Calculated properties

## neutral Ba atom interacting with a neutral Pb atom in vacuum, lowest electronic state found, spin-unrestricted
scalar-relativistic r²SCAN results
remark: spin-contaminated, so the true ground state's may differ
net number of unpaired spins at a separation of 0.7 Å: 0.00
net number of unpaired spins at a separation of 0.8 Å: 2

## an isolated pair of neutral C and Rb atoms, lowest electronic state found, spin-unrestricted
scalar-relativistic r²SCAN results
net number of unpaired spins at a separation of 0.9 Å: 1
net number of unpaired spins at a separation of 1 Å: 1
net number of unpaired spins at a separation of 1.1 Å: 1
net number of unpaired spins at a separation of 1.2 Å: 1
net number of unpaired spins at a separation of 1.3 Å: 1
net number of unpaired spins at a separation of 1.4 Å: 1

## neutral Cr atom interacting with a neutral Co atom in vacuum, lowest electronic state found, spin-unrestricted
scalar-relativistic MP2 results
remark: unlike r2SCAN's
net number of unpaired spins at a separation of 1.2 Å: 1
net number of unpaired spins at a separation of 1.3 Å: 1
net number of unpaired spins at a separation of 1.4 Å: 1

## neutral Sr atom interacting with a neutral Hf atom in vacuum, lowest electronic state found, spin-unrestricted
scalar-relativistic ωB97M-V results
remark: unlike r2SCAN's
net number of unpaired spins at a separation of 1 Å: 2
net number of unpaired spins at a separation of 1.2 Å: 0.00
net number of unpaired spins at a separation of 2 Å: 0.00
net number of unpaired spins at a separation of 2.2 Å: 0.00

## free pair of neutral potassium atoms, lowest electronic state found, spin-unrestricted
scalar-relativistic Hartree-Fock results
remark: unlike r2SCAN's
net number of unpaired spins at a separation of 0.2 Å: 4
net number of unpaired spins at a separation of 0.35 Å: 2
net number of unpaired spins at a separation of 0.7 Å: 4
net number of unpaired spins at a separation of 1 Å: 4
net number of unpaired spins at a separation of 1.1 Å: 0.00

## neutral F atom interacting with a neutral Mn atom in vacuum, lowest electronic state found, spin-unrestricted
scalar-relativistic r²SCAN results
remark: spin-contaminated, so the true ground state's may differ
net number of unpaired spins at a separation of 0.15 Å: 2

## neutral Cu atom interacting with a neutral Ga atom in vacuum, lowest electronic state found, spin-unrestricted
scalar-relativistic PBE0 results
remark: unlike r2SCAN's
net number of unpaired spins at a separation of 0.45 Å: 0.00

## neutral Zr atom interacting with a neutral Sn atom in vacuum, lowest electronic state found, spin-unrestricted
scalar-relativistic LDA results
remark: unlike r2SCAN's
net number of unpaired spins at a separation of 0.35 Å: 2
net number of unpaired spins at a separation of 0.45 Å: 2
net number of unpaired spins at a separation of 2.2 Å: 0.00
net number of unpaired spins at a separation of 2.4 Å: 0.00

## neutral Ru atom interacting with a neutral Ba atom in vacuum, lowest electronic state found, spin-unrestricted
scalar-relativistic LDA results
remark: unlike r2SCAN's
net number of unpaired spins at a separation of 0.7 Å: 2

## neutral Mo atom interacting with a neutral Bi atom in vacuum, lowest electronic state found, spin-unrestricted
scalar-relativistic r²SCAN results
remark: spin-contaminated, so the true ground state's may differ
net number of unpaired spins at a separation of 0.5 Å: 1
net number of unpaired spins at a separation of 2.2 Å: 3
net number of unpaired spins at a separation of 2.4 Å: 3

## neutral He atom interacting with a neutral Pt atom in vacuum, lowest electronic state found, spin-unrestricted
scalar-relativistic r²SCAN results
net number of unpaired spins at a separation of 0.8 Å: 0.00
net number of unpaired spins at a separation of 0.9 Å: 0.00
net number of unpaired spins at a separation of 1 Å: 0.00
net number of unpaired spins at a separation of 1.1 Å: 0.00
net number of unpaired spins at a separation of 1.2 Å: 0.00
net number of unpaired spins at a separation of 1.3 Å: 0.00

## an isolated pair of neutral Ga and I atoms, lowest electronic state found, spin-unrestricted
scalar-relativistic r²SCAN results
net number of unpaired spins at a separation of 1.4 Å: 0.00
net number of unpaired spins at a separation of 1.5 Å: 0.00
net number of unpaired spins at a separation of 1.6 Å: 0.00
net number of unpaired spins at a separation of 1.8 Å: 0.00
net number of unpaired spins at a separation of 2 Å: 0.00
net number of unpaired spins at a separation of 2.2 Å: 0.00

## an isolated pair of neutral Mg and Cr atoms, lowest electronic state found, spin-unrestricted
scalar-relativistic r²SCAN results
net number of unpaired spins at a separation of 1 Å: 4
net number of unpaired spins at a separation of 1.1 Å: 4
net number of unpaired spins at a separation of 1.6 Å: 6
net number of unpaired spins at a separation of 1.8 Å: 6
net number of unpaired spins at a separation of 2 Å: 6
net number of unpaired spins at a separation of 2.2 Å: 6

## neutral Ca atom interacting with a neutral Rb atom in vacuum, lowest electronic state found, spin-unrestricted
scalar-relativistic r²SCAN results
net number of unpaired spins at a separation of 0.6 Å: 1
net number of unpaired spins at a separation of 0.7 Å: 1
net number of unpaired spins at a separation of 0.8 Å: 1
net number of unpaired spins at a separation of 0.9 Å: 1
net number of unpaired spins at a separation of 1 Å: 5
net number of unpaired spins at a separation of 1.1 Å: 3

## neutral Mg atom interacting with a neutral Cu atom in vacuum, lowest electronic state found, spin-unrestricted
scalar-relativistic r²SCAN results
net number of unpaired spins at a separation of 1.2 Å: 1
net number of unpaired spins at a separation of 1.3 Å: 1
net number of unpaired spins at a separation of 1.4 Å: 1
net number of unpaired spins at a separation of 1.5 Å: 1
net number of unpaired spins at a separation of 1.6 Å: 1
net number of unpaired spins at a separation of 1.8 Å: 1

## neutral N atom interacting with a neutral Co atom in vacuum, lowest electronic state found, spin-unrestricted
scalar-relativistic CCSD(T) results
remark: unlike r2SCAN's
net number of unpaired spins at a separation of 0.5 Å: 0.00
net number of unpaired spins at a separation of 0.7 Å: 0.00
net number of unpaired spins at a separation of 0.8 Å: 0.00
net number of unpaired spins at a separation of 0.9 Å: 0.00
net number of unpaired spins at a separation of 1 Å: 0.00
net number of unpaired spins at a separation of 1.1 Å: 0.00

## an isolated pair of neutral Ne and W atoms, lowest electronic state found, spin-unrestricted
scalar-relativistic CCSD(T) results
remark: unlike r2SCAN's
net number of unpaired spins at a separation of 2 Å: 4
net number of unpaired spins at a separation of 2.2 Å: 4

## an isolated pair of neutral Sc and Pd atoms, lowest electronic state found, spin-unrestricted
scalar-relativistic r²SCAN results
net number of unpaired spins at a separation of 0.25 Å: 1
net number of unpaired spins at a separation of 0.3 Å: 1
net number of unpaired spins at a separation of 0.35 Å: 1
net number of unpaired spins at a separation of 0.4 Å: 1
net number of unpaired spins at a separation of 0.45 Å: 1
net number of unpaired spins at a separation of 0.5 Å: 3

## an isolated pair of neutral Rb and Sn atoms, lowest electronic state found, spin-unrestricted
scalar-relativistic LDA results
remark: unlike r2SCAN's
net number of unpaired spins at a separation of 0.7 Å: 1

## an isolated pair of neutral S and Hf atoms, lowest electronic state found, spin-unrestricted
scalar-relativistic LDA results
remark: unlike r2SCAN's
net number of unpaired spins at a separation of 0.9 Å: 0.00
net number of unpaired spins at a separation of 1.1 Å: 2
net number of unpaired spins at a separation of 1.2 Å: 2
net number of unpaired spins at a separation of 1.3 Å: 0.00

## neutral B atom interacting with a neutral Bi atom in vacuum, lowest electronic state found, spin-unrestricted
scalar-relativistic r²SCAN results
net number of unpaired spins at a separation of 0.25 Å: 0.00
net number of unpaired spins at a separation of 0.3 Å: 0.00
net number of unpaired spins at a separation of 0.35 Å: 0.00
net number of unpaired spins at a separation of 0.4 Å: 0.00
net number of unpaired spins at a separation of 0.45 Å: 0.00
net number of unpaired spins at a separation of 0.5 Å: 0.00

## neutral N atom interacting with a neutral Ir atom in vacuum, lowest electronic state found, spin-unrestricted
scalar-relativistic Hartree-Fock results
remark: unlike r2SCAN's
net number of unpaired spins at a separation of 0.7 Å: 2

## free pair of neutral lithium atoms, lowest electronic state found, spin-unrestricted
scalar-relativistic PBE0 results
remark: unlike r2SCAN's
net number of unpaired spins at a separation of 0.5 Å: 0.00
net number of unpaired spins at a separation of 1.3 Å: 0.00

## neutral H atom interacting with a neutral Sr atom in vacuum, lowest electronic state found, spin-unrestricted
scalar-relativistic r²SCAN results
net number of unpaired spins at a separation of 0.35 Å: 1
net number of unpaired spins at a separation of 0.4 Å: 1
net number of unpaired spins at a separation of 0.45 Å: 1
net number of unpaired spins at a separation of 0.5 Å: 1
net number of unpaired spins at a separation of 0.6 Å: 1
net number of unpaired spins at a separation of 0.7 Å: 1